AgPSe (Pnma), (100) surface, 18.4 Å film; HSE06; computed Eg 0.00 eV
Ba4SrAu (P21/m), (010) surface, 12.5 Å film; PBEsol; specific surface energy 0.38 J/m^2